Q: What does transition-state theory on optB88-vdW//r²SCAN+rVV10 give for the reaction Ru(acac)2* + H2 → RuH(acac)* + Hacac on amorphous MoO3 with 4.1 OH per nm² (a model of molybdenum's native oxide), carrying the product of O-H* + Ru(acac)3 → O-Ru(acac)2* + Hacac (1.46 nm² supercell, gas pressure 10 Pa) (remark: not checked against measurements; one patch of a glass that a learned potential made; the precursor's own reaction is doubtful)?
A: The log10 of the site-normalized net reaction rate in s⁻¹ at 150 °C, with competing channels neglected is -14.5, the log10 of the site-normalized net reaction rate in s⁻¹ at 250 °C, with competing channels neglected is -13.4, the log10 of the site-normalized net reaction rate in s⁻¹ at 350 °C, with competing channels neglected is -10.3 and the log10 of the site-normalized net reaction rate in s⁻¹ at 450 °C, with competing channels neglected is -8.0.

Task: estimate the optB88-vdW//r²SCAN+rVV10 result for the reaction Si2Cl6 → Si(SiCl3)Cl2* + Cl* at a full inhibitor layer of aniline (bound by aniline → C6H6N* + ½ H2; 4.5 per nm²) on pristine (100) surface of TiN (1.78 nm² surface unit cell) (remark: not checked against measurements; the top may be a constrained point on the way into the layer).
Answer: transition-state energy relative to the separated reactants 1.43 eV and transition-state energy difference between the inhibited and uninhibited surfaces (inhibited − uninhibited, each at its best site) 4.29 eV

Q: What does transition-state theory on rev-vdW-DF2//r²SCAN+rVV10 give for the reaction Ru(tmm)(CO)3 → C7H5O3Ru* + H* (by C-H scission; Ru(tmm)(CO)3 = tricarbonyl(trimethylenemethane)ruthenium) at a full inhibitor layer of acetone (bound by acetone → C3H5O* + ½ H2; 4.4 per nm²), less one molecule per cell, on clean Ru(0001) (1.57 nm² supercell, gas pressure 10 Pa) (remark: not checked against measurements; a lower path may exist; an unconfirmed saddle; no path to this product was searched; the inhibitors move aside, over an unknown barrier; with estimated vibrations)?
A: The log10 of the site-normalized net reaction rate in s⁻¹ at 150 °C, with competing channels neglected is -2.9, the log10 of the site-normalized net reaction rate in s⁻¹ at 250 °C, with competing channels neglected is -2.6 and the log10 of the site-normalized net reaction rate in s⁻¹ at 350 °C, with competing channels neglected is -2.4.

Q: What does transition-state theory on r²SCAN+rVV10 give for the reaction [C4H9S]* + MoO2Cl2 → Cl* + [C4H9S]MoO2Cl* at a full inhibitor layer of butanethiol (bound by BuSH → C4H9S* + ½ H2; 6.1 per nm²) on clean W(110) (1.48 nm² supercell, gas pressure 10 Pa) (remark: not checked against measurements; from a constrained structure, not a true saddle; the adsorbed precursor is ionized, so this holds only at about one per cell; the top may be a constrained point on the way into the layer; with estimated vibrations)?
A: The Arrhenius activation energy at 400 °C, relative to the adsorbed state is 2.15 eV, the log10 of the forward prefactor in s⁻¹ at 400 °C, with the adsorbed state as the initial state is 12.0 and the log10 of the first-order rate constant for reaction of the adsorbed species, in s⁻¹, at 400 °C is -4.1.